Computed values

At the r2SCAN level, C replacing O next to Ca replacing Ga in beta-Ga2O3 (most stable configuration of each charge state) (remark: the pair may not be bound; not checked against measurements) shows a relaxation volume in charge state -2 with the Fermi level at the valence band maximum of 22.2 Å³ and a V_rel (q = -2, E_F = CBM) of 7.8 Å³.
At the PBEsol ΔSCF on r2SCAN geometries level, La replacing Al next to Zr replacing Al in sapphire (Al2O3) (charge +1, atom: O with 2 Al at 1.86 to 1.87 Å, 1 Zr at 2.09 Å and 1 La at 2.54 Å, 2.1 Å from the defect) (remark: such values missed their lab check) shows a ΔE_B(O 1s) relative to the perfect crystal of -0.08 eV.
According to PBEsol ΔSCF on r2SCAN+rVV10 geometries, a Mg atom (in C5H5Mg; bonded to 5 C, and to 2 O of the surface) of the adsorbed product of the step O-H* + MgCp2 → O-Mg(C5H5)* + CpH on hydroxylated (111)-oriented slab of bixbyite In2O3 with 3.4 bridged OH groups per nm² (surface coverage 0.56 nm⁻²) (remark: not checked against measurements; the product may have lower forms) has a Mg 2p3/2 XPS shift relative to Mg bonded to 10 C in magnesocene vapor of -2.04 eV.
According to harmonic transition-state theory on rev-vdW-DF2, the reaction RuCp2* → Ru(cyclo[CCHCHCHCH])(Cp)* + H* on Ru(0001) precovered with 7.5 CO per nm² (cell cross-section 1.59 nm^2) (remark: this method missed its lab check on clean surfaces' barriers; may be too fast, as any rise to the separated fragments isn't counted) has a log10 of the rate constant of the forward reaction in s⁻¹ at 200 °C of 10.0, a log10 of the rate constant of the forward reaction in s⁻¹ at 300 °C of 10.6 and a log10 of the rate constant of the forward reaction in s⁻¹ at 400 °C of 11.0.